Computed values

revPBE gives hexagonal Mn3Ge (remark: in its own antiferromagnetic order) a total magnetic moment per atom of 0.00 μ_B/atom. When Mn3Ge (D0_22, I4/mmm) is measured, the saturation moment per atom is 0.23 μB (298 K, composition Mn3.4Ge).
DFT (PBEsol) gives V2CAs MAX phase a total magnetic moment per atom of 0.00 μ_B/atom.
DFT (PBE) gives GdRh2Si2 in I4/mmm (remark: in its own antiferromagnetic order) a total magnetic moment per atom of 0.00 μ_B/atom.
rev-vdW-DF2 predicts that Na7Co2O6 in C2/c (remark: in its own antiferromagnetic order) has a total magnetic moment per atom of 0.00 μ_B/atom.